1. titanium (space group C2/m), Sc_Ti (site 1 of 2), 1/36 substitution: r2SCAN substitution energy 0.4 eV
2. Pt2In3 (space group P-3m1), Hg_In (11-fold site), 1/18 substitution: PET-MAD-S 1.6 (machine-learned potential) substitution energy 0.8 eV
3. Y4Ag3Zn (space group P4/mmm), Sn_Zn, 1/4 substitution: PBEsol (remark: doubtful) substitution energy -0.8 eV
4. Hg2Zn4S3Se3 (space group P1), Bi_S (site 2 of 3), 1/6 substitution: PET-OMAD-S (machine-learned potential) substitution energy 2.3 eV
5. BaLa2ZnO5 (space group I4/mcm), Cd substituting for Zn, 1 in 4: PBEsol+D3(BJ) (remark: doubtful: it includes the strain energy of another functional's geometry) substitution energy 1.7 eV
6. ReSTe (space group F-43m), Cd_Re, 1/16 substitution: LDA (remark: doubtful: it includes the strain energy of another functional's geometry) substitution energy 2.4 eV
7. rock-salt titanium mononitride, Ga_Ti, 1/16 substitution: LAK (remark: doubtful: it includes the strain energy of another functional's geometry) substitution energy 4.0 eV
8. stannite CCdTS (space group I-42m), Ge_S, 1/16 substitution: MACE-MPA-0 (machine-learned potential) substitution energy 1.6 eV